Simulation summary

| crystal | case | theory | remark | ε(+1/0) − E_VBM, a-SiO2 [eV] | E_c − E(+1/0), amorphous SiO2 [eV] |
|---|---|---|---|---|---|
| O-for-C substitution in the near-interface region of SiO2 on polar-oriented 4H-SiC | SiO2/4H-SiC interface #2 (C-face, (000-1)), 0.1 Å on the amorphous SiO2 side, bonded to 4 Si | HSE06 | one site in one model; this method missed its lab check | 4.17 | 3.30 |